We ran r2SCAN meta-GGA on Cs<sub>5</sub>Ge<sub>2</sub>TeS<sub>6</sub> in #2 and found that its B<sub>0</sub> is 14 GPa.